DFT results

* Ag$_{3}$Al$_{2}$GaLi$_{3}$Sc$_{3}$ [Imm2], under biaxial strain of +0.5% in the (001) plane: r²SCAN lowest zone-center optical phonon frequency (negative if imaginary) 69.35 cm^-1
* AuPdTi$_{2}$ [Fm$\bar{3}$m]: PBEsol+SOC electronic DOS in a window of about ±0.2 eV centered on the Fermi energy 1.663 states/eV per atom
* AsB$_{2}$K$_{6}$P$_{2}$Sb [P1]: TASK m$_{h}$* (harmonic average over directions) 1.541 m_0
* Ge$_{2}$Pt$_{3}$Sn [P6/mmm], at the lattice parameters of SnCo$_{3}$Ge$_{2}$: GGA-PBEsol electronic DOS in a window of about ±0.2 eV centered on the Fermi energy 0.526 states/eV per atom